Calculated properties

Hf4PtMg in C2/m was studied in DFT-r2SCAN, where its average Mg-site bond length (12 nearest neighbors) equals 3.079 Å.